According to DFT (PBEsol), AlBAs2 [R3m] (on the lattice of AlBP2) has a lowest optical phonon frequency at Γ (imaginary shown as negative) of 55.35 1/cm.

At the PET-OMat-S (machine-learned potential) level, InGa2As2Sb [Imm2] (+1% biaxial strain in the (001) plane) shows a lowest optical phonon frequency at Γ (imaginary shown as negative) of 50.75 1/cm.

According to DFT (PBE), FeNi [P4/mmm] (on the lattice of FePd) has a lowest optical phonon frequency at Γ (imaginary shown as negative) of 134.1 1/cm.

At the PET-OMat-S (machine-learned potential) level, Co7Ge2Si2 [P3m1] shows a lowest optical phonon frequency at Γ (imaginary shown as negative) of 72.58 1/cm.

At the PET-OMat-S+D3(BJ) (machine-learned potential) level, a sheet of ScSbSe2Te shows a lowest optical phonon frequency at Γ (imaginary shown as negative) of 51.34 1/cm.

According to MACE-MPA-0 (machine-learned potential), TaWCSi [C2/m] has a lowest optical phonon frequency at Γ (imaginary shown as negative) of 49.70 1/cm.

According to DFT (PBEsol), Zn6S5Te [P3m1] has a lowest optical phonon frequency at Γ (imaginary shown as negative) of 26.64 1/cm.

At the DFT (PBEsol) level, SnGeSe2 [R-3m] (+3.6% uniaxial strain along [11-20], other dimensions held) shows a lowest optical phonon frequency at Γ (imaginary shown as negative) of -80.00 1/cm.

At the r2SCAN+rVV10 level, TiPbBa2O6 [Fm-3m, cubic] shows a lowest optical phonon frequency at Γ (imaginary shown as negative) of 74.44 1/cm.

According to MACE-MPA-0 (machine-learned potential), MgCr4Se8 [R3m] (remark: doubtful) has a lowest optical phonon frequency at Γ (imaginary shown as negative) of 58.63 1/cm.

At the DFT-LDA level, wurtzite LiCl (applied [0001]–[11-20] shear of +1.5%) shows a lowest optical phonon frequency at Γ (imaginary shown as negative) of 78.02 1/cm.

At the SevenNet-0 (machine-learned potential) level, NbSnSr2O6 [P4/mmm, tetragonal] shows a lowest optical phonon frequency at Γ (imaginary shown as negative) of 36.71 1/cm.